Calculations on an N vacancy with extra Cl near the Si3N4/SiO2 interface (in the amorphous SiO2, 1.1 Å away from interface 1) with r2SCAN (remark: one site in one model; shallow levels aren't counted) yield a stable charge with the Fermi level at the CBM of amorphous Si3N4 of 0.00 e.